First-principles data

Crystal  Symmetry  Case  Method  Remark  Result
Pd2B  Pnnm  -  r2SCAN+SOC  not checked against measurements  combined area of the spin-up and spin-down Fermi surfaces 25.4 Å⁻²; vF (Fermi-surface average) 8.23 ×10⁵ m/s; density of states at the Fermi level 0.264 states/(eV atom)
Al(C2H5)2F adsorbed at the Al-terminated γ-TiAl(110) surface  -  -  detailed balance with unit sticking on optB88-vdW//rev-vdW-DF2  the same calculation in rev-vdW-DF2 missed its lab check on binding energies  log10 of the thermal desorption rate constant k_des in s⁻¹ at 200 °C 2.2; log10 of the thermal desorption rate constant k_des in s⁻¹ at 300 °C 5.0; log10 of the thermal desorption rate constant k_des in s⁻¹ at 400 °C 7.0
polar orthorhombic (Pca21) Hf0.5Zr0.5O2 with Y on 3.12% of the cation sites and Ta on 3.12% of the cation sites  -  stress-free, one quasi-random Hf15Zr15YTaO64 cell  HSE06 on r2SCAN+rVV10 geometries  not checked against measurements  computed Eg (counting any defect levels) 5.3 eV
monoclinic hafnium oxide  -  vacancy on the oxygen sublattice, charge +2, on the O site with 3 Hf at 2.04 to 2.14 Å, atom: Hf with 6 O at 2.02 to 2.19 Å, 2.3 Å from the defect  PBEsol ΔSCF on r2SCAN geometries  such values missed their lab check, which had only other elements; the frozen core may make Hf's shifts 10 to 20% too large  change in hafnium 4f binding energy from its perfect-crystal value 0.60 eV
gas-phase dissociation InCl3(NMe3) → InCl2(NMe3) + Cl  -  -  PBE0-D3(BJ)//ωB97X-D3(BJ)  not checked against measurements  bond dissociation energy D_0 4.01 eV
gaseous tBuF⁺  -  doublet, cation of: tert-butyl fluoride  ωB97X-D3(BJ)  -  smallest carbon-hydrogen bond distance 1.095 Å; longest C–H bond length 1.108 Å; minimum C-C bond length 1.493 Å; length of the longest carbon–carbon bond 1.948 Å; R_C–F 1.321 Å
Si3N4 on the polar faces of Al0.25Ga0.75N  -  Si atom (bonded to 1 H at 1.48 Å and 3 N at 1.65 to 1.78 Å; bonded to the added H; 2.1 Å into the amorphous Si3N4 from the interface at the metal face (0001) of Al0.25Ga0.75N) at interstitial H (charge -1; 0.9 Å into the amorphous Si3N4 from the interface at the metal face (0001) of Al0.25Ga0.75N) in a stack  hybrid DFT (HSE06)  one small model of the interface; a bond of the stack has broken  ground-state IAO charge of Si 1.32 e
WAlB  Cmcm  -  DFT (r2SCAN)  not checked against measurements  percentage Al s character of the projected density of states at the Fermi level 2 %; Al p contribution to the projected density of states at the Fermi level 14 %; Al d contribution to the projected density of states at the Fermi level 1 %; B p contribution to the projected density of states at the Fermi level 9 %; W d contribution to the projected density of states at the Fermi level 72 %
the aqueous cleavage of the Si-O bond of Si(OH)3-OTi(OH)3 (a cluster model of a silicate of Ti) by F⁻  -  3 further explicit waters, etchant at 1 mol/L, associative path  ωB97M-V/C-PCM//B3LYP-D4  this method missed its lab check; the metal has fewer neighbors than in many solids, so may react far more easily than its film; the metal may hold too few waters; forms with a further bridge, which can be much lower, were left out  activation free energy at 25 °C (largest rise from the reactants or any earlier minimum) 42.3 kJ mol⁻¹; lg(k/s⁻¹) per bond from Eyring theory at 25 °C and c(etchant) = 1 mol/L 5.4
fluorinated ZnO(10-10) in the wurtzite structure, 11.9×10¹⁴ F/cm²  -  reaction Zn* + CO(g) → Zn(CO)* at a top Zn atom (originally bonded to 4 F and 1 O), 1.34 nm² surface cell  ωB97M-V//r2SCAN+rVV10  not checked against measurements; the surface is metastable, as it has a lower form  ΔE of ligand uptake -0.25 eV
InGaZnO4 (IGZO)  P2/m, No. 10  substitutional sulfur on the oxygen site, cations ordered, O site, first shell of 1 Ga + 3 In with mean distance 2.15 Å, m_tot = 0 μB at q = +6 and 1 μB at q = +5, metastable (not lowest-energy) state at q = +6  hybrid DFT (HSE06)  it has rearranged away from the named sites; the same atoms are lower as another defect; one charge is never the lowest (negative U); an unsure charge correction; the carrier changes its orbital on the way; from an extrapolated curve; such barriers missed their lab check, and real ones can be far lower  Eb,n (classical, CC diagram, q = +6 before capture) 0.00 eV; Marcus barrier for electron capture in charge state +6 0.01 eV; Marcus barrier for hole capture in charge state +5 0.05 eV
Σ9 (221)[1-10] symmetric tilt grain boundary in bcc Ta  -  -  DFT (PBEsol)  not checked against measurements; the work of separation may be too high; may not be converged; may depend on the cell's size  work of separation 4.48 J/m²
O3 adsorbed on Ru(10-15)  -  -  detailed balance with unit sticking on r2SCAN+rVV10//rev-vdW-DF2  the same calculation in rev-vdW-DF2 missed its lab check on binding energies; some starts fell apart, so it may be short-lived  log10 of the thermal desorption rate constant k_des in s⁻¹ at 200 °C -30.1; log10 of the thermal desorption rate constant k_des in s⁻¹ at 300 °C -22.1; log10 of the thermal desorption rate constant k_des in s⁻¹ at 400 °C -16.5
amorphous InGaZnO_x (In/Ga/Zn molar ratio 3/1/1)  -  O atom (bonded to 3 In and 1 Zn; 2.92 Å from the defect) at an O vacancy holding one H (charge +1; as H on metal; the missing O was bonded to 2 In and 1 Zn; nearest metals In at 1.8 Å, Zn at 1.9 Å, In at 2.1 Å, In at 3.3 Å and Zn at 3.4 Å)  LAK on r2SCAN geometries  such values missed their lab check; a learned potential made the glass; includes a lasting rearrangement of the glass  ¹⁷O QCC (C_Q) -2.12 MHz
wurtzite GaN with Mg on 12.5% of the cation sites and Ge on 12.5% of the cation sites  -  stress-free, one quasi-random Ga36Mg6Ge6N48 cell  DFT (LDA)  not checked against measurements  electromechanical coupling coefficient k_t² 2.3 %
gas-phase dissociative electron attachment e⁻ + PhCOOH → C7H5O2⁻ (SMILES [O]C(=O)c1ccccc1) + H  -  parent molecule: benzoic acid  B2GP-PLYP-D3(BJ)//ωB97X-D3(BJ)  not checked against measurements  minimum energy thermochemically required for the reaction at 0 K 1.03 eV